Ba7YbCu16O16 (space group I-42m) by r²SCANh => ΔEf -1.52 eV/atom
CsBiMgSe3 (space group Cmcm) by r²SCANh => ΔEf -1.11 eV/atom
SrHf44B90 (space group Cmmm) by r2SCAN => ΔEf -1.03 eV/atom
Ge3Te4 (space group R-3m) by rev-vdW-DF2 => ΔEf -0.05 eV/atom